Q: What does r2SCAN give for a Re dopant on a Zr site (Re_Zr) (4-fold site) in Zr3GeO8 in I-42m, no. 121 (16.7% Re)?
A: The net spin magnetization integrated over the cell is 3 Bohr magnetons.

Q: What does LDA give for B substituting for C (site 3 of 3) in Si3C in R3 (1 in 12) (remark: doubtful)?
A: The net spin magnetization integrated over the cell is 0.012 Bohr magnetons and the largest local magnetic moment (spin contribution) is 0.001 Bohr magnetons.

Q: What does AM05 give for Y substituting for Ca in Ca2LaAgF8 in I4/mmm (1 in 4) (remark: doubtful)?
A: The net spin magnetization integrated over the cell is 0.333 Bohr magnetons and the largest local magnetic moment (spin contribution) is 0.042 Bohr magnetons.

Task: estimate the PBEsol result for Se substituting for Sb (13-fold site) in Ti2Fe3Sb2 in R3m (1 in 8).
Answer: net spin magnetization integrated over the cell 1 Bohr magnetons and largest local magnetic moment (spin contribution) 0.888 Bohr magnetons

Q: What does PBEsol+D3 give for a Hg dopant on an Al site (Hg_Al) (site 4 of 4) in Ga2Al4P3As3 in P3m1, no. 156 (1 in 16) (remark: doubtful: the moment doesn't fit the electron count, so bands are partly filled on this k-mesh)?
A: The net spin magnetization integrated over the cell is 0.556 Bohr magnetons and the largest local magnetic moment (spin contribution) is 0.045 Bohr magnetons.

Task: estimate the vdW-DF-cx result for Be substituting for B in CdB2GeO6 in R-3 (1 in 8).
Answer: net spin magnetization integrated over the cell 1 Bohr magnetons and largest local magnetic moment (spin contribution) 0.160 Bohr magnetons

Q: What does rVV10 give for a vanadium dopant on a Zr site in ZrS3 in P21/m, no. 11 (1 in 8)?
A: The net spin magnetization integrated over the cell is 1 Bohr magnetons and the largest local magnetic moment (spin contribution) is 1.020 Bohr magnetons.

Task: estimate the vdW-DF2 result for Cl substituting for O (5-fold site) in perovskite YTiO3 in Pnma (1 in 24) (remark: doubtful: the moment doesn't fit the electron count, so bands are partly filled on this k-mesh).
Answer: net spin magnetization integrated over the cell 7.524 Bohr magnetons and largest local magnetic moment (spin contribution) 0.956 Bohr magnetons

Task: estimate the vdW-DF-cx result for a neutral Cr antisite on the Co site (Cr_Co) in Mg2CrCo3S8 in R-3m, no. 166 (28-atom cell) (remark: not the ground state).
Answer: net spin magnetization integrated over the cell 8.998 Bohr magnetons and largest local magnetic moment (spin contribution) 2.867 Bohr magnetons

Q: What does TASK give for a neutral missing Rb atom (v_Rb) (8-fold site) in Rb4MnBr6 in R-3c, no. 167 (44-atom cell)?
A: The net spin magnetization integrated over the cell is 18.99 Bohr magnetons and the largest local magnetic moment (spin contribution) is 4.581 Bohr magnetons.

Q: What does PBEsol give for a Br dopant on a Cl site (Br_Cl) in cubic perovskite TlMnCl3 in Pm-3m, no. 221 (1 in 18)?
A: The net spin magnetization integrated over the cell is 0.000 Bohr magnetons and the largest local magnetic moment (spin contribution) is 4.267 Bohr magnetons.

Task: estimate the rVV10 result for a Se dopant on a Br site (Se_Br) in KSrBr3 in R-3, no. 148 (16.7% Se).
Answer: net spin magnetization integrated over the cell 1 Bohr magnetons and largest local magnetic moment (spin contribution) 0.487 Bohr magnetons

Task: estimate the PBEsol result for a neutral missing Br atom (v_Br) in Rb2CdCl2Br2 in I4/mmm, no. 139 (35-atom cell) (remark: doubtful).
Answer: net spin magnetization integrated over the cell 0.500 Bohr magnetons and largest local magnetic moment (spin contribution) 0.088 Bohr magnetons

Task: estimate the r²SCAN+rVV10 result for a neutral O interstitial in K2H2FeOF5 in C2/c (44-atom cell).
Answer: net spin magnetization integrated over the cell 20 Bohr magnetons and largest local magnetic moment (spin contribution) 4.137 Bohr magnetons

Task: estimate the r2SCAN result for an As dopant on a Zn site (As_Zn) (site 2 of 2) in 4H-ZnS in P63mc, no. 186 (1 in 16).
Answer: net spin magnetization integrated over the cell 1 Bohr magnetons and largest local magnetic moment (spin contribution) 0.377 Bohr magnetons

Q: What does r2SCAN give for a Sr dopant on a La site (Sr_La) in NaLa2FeO6 in R-3, no. 148 (1 in 6)?
A: The net spin magnetization integrated over the cell is 10 Bohr magnetons and the largest local magnetic moment (spin contribution) is 2.480 Bohr magnetons.

Task: estimate the PBEsol+D3(BJ) result for a Bi dopant on a Te site (Bi_Te) in NaGaTe2 in I-42d, no. 122 (1 in 16).
Answer: net spin magnetization integrated over the cell 0.999 Bohr magnetons and largest local magnetic moment (spin contribution) 0.252 Bohr magnetons

Task: estimate the PBEsol result for an Au dopant on a Mo site (Au_Mo) (site 2 of 2) in alpha-NiMoO4 in C2/m, no. 12 (1 in 4) (remark: doubtful: the moment doesn't fit the electron count, so bands are partly filled on this k-mesh).
Answer: net spin magnetization integrated over the cell 6.846 Bohr magnetons and largest local magnetic moment (spin contribution) 1.511 Bohr magnetons

Q: What does r²SCAN+rVV10 give for V substituting for Pt in PtN2 in Pa-3 (1 in 8) (remark: doubtful: the moment doesn't fit the electron count, so bands are partly filled on this k-mesh)?
A: The net spin magnetization integrated over the cell is 1.296 Bohr magnetons and the largest local magnetic moment (spin contribution) is 1.548 Bohr magnetons.

Task: estimate the r²SCAN+rVV10 result for a Cr dopant on a Fe site (Cr_Fe) in Ba3Fe2SnO9 in P4/mmm, no. 123 (1 in 4).
Answer: net spin magnetization integrated over the cell 14 Bohr magnetons

Q: What does r2SCAN give for Al substituting for Mn in Na2MnSnSe4 in I-4 (1 in 4) (remark: doubtful: the moment doesn't fit the electron count, so bands are partly filled on this k-mesh)?
A: The net spin magnetization integrated over the cell is 4.25 Bohr magnetons and the largest local magnetic moment (spin contribution) is 4.445 Bohr magnetons.

Task: estimate the r2SCAN result for a neutral missing Lu atom (v_Lu) in LuF3 in Pm-3m, no. 221 (32-atom cell).
Answer: net spin magnetization integrated over the cell 3 Bohr magnetons and largest local magnetic moment (spin contribution) 0.472 Bohr magnetons

Q: What does LDA give for a neutral I-on-S antisite (site 1 of 2) in ZrS2I2 in C2/m (30-atom cell)?
A: The net spin magnetization integrated over the cell is 1 Bohr magnetons and the largest local magnetic moment (spin contribution) is 0.543 Bohr magnetons.

Task: estimate the r²SCAN+rVV10 result for Cl substituting for O (site 1 of 3) in Sr2CoReO6 in P21/c (1 in 24) (remark: not the ground state; doubtful).
Answer: net spin magnetization integrated over the cell 11 Bohr magnetons and largest local magnetic moment (spin contribution) 2.610 Bohr magnetons

Task: estimate the PBEsol result for a Cr dopant on a Sn site (Cr_Sn) in L12 Pd3Sn in Pm-3m, no. 221 (1 in 8) (remark: doubtful: the moment doesn't fit the electron count, so bands are partly filled on this k-mesh).
Answer: net spin magnetization integrated over the cell 3.738 Bohr magnetons and largest local magnetic moment (spin contribution) 3.098 Bohr magnetons

Task: estimate the PBEsol result for Br substituting for O (next to 1 Sn and 2 Ti) in Sn2TiO4 in P42/mbc (1 in 16) (remark: doubtful: the cell isn't fully relaxed).
Answer: net spin magnetization integrated over the cell 1 Bohr magnetons and largest local magnetic moment (spin contribution) 0.289 Bohr magnetons

Q: What does PBEsol give for Cd substituting for Tl in NaLa2TlTe4 in P2/m (1 in 4) (remark: doubtful)?
A: The net spin magnetization integrated over the cell is 0.307 Bohr magnetons and the largest local magnetic moment (spin contribution) is 0.090 Bohr magnetons.

Task: estimate the PBEsol result for a N dopant on an O site (N_O) in Pb2OClI in C2/m, no. 12 (1 in 6).
Answer: net spin magnetization integrated over the cell 1 Bohr magnetons and largest local magnetic moment (spin contribution) 0.435 Bohr magnetons

Q: What does r2SCAN give for a Se dopant on a Br site (Se_Br) in Ba2CN2Br2 in C2/m, no. 12 (1 in 8)?
A: The net spin magnetization integrated over the cell is 1 Bohr magnetons and the largest local magnetic moment (spin contribution) is 0.752 Bohr magnetons.

Task: estimate the AK13 result for neutral Li in an interstitial position (Li_i) in HfZr3O8 in I-42m, no. 121 (24-atom cell).
Answer: net spin magnetization integrated over the cell 1 Bohr magnetons, largest local magnetic moment (spin contribution) 0.192 Bohr magnetons and median energy of optical transitions 5.708 eV

Task: estimate the r2SCAN result for an Au dopant on a Mg site (Au_Mg) in orthorhombic MgGeN2 (1 in 8).
Answer: net spin magnetization integrated over the cell 1 Bohr magnetons and largest local magnetic moment (spin contribution) 0.311 Bohr magnetons

Q: What does LDA give for a Mn dopant on a Cd site (Mn_Cd) (site 2 of 6) in Cd8S7Se in Pmm2, no. 25 (1 in 16)?
A: The net spin magnetization integrated over the cell is 5 Bohr magnetons and the largest local magnetic moment (spin contribution) is 4.616 Bohr magnetons.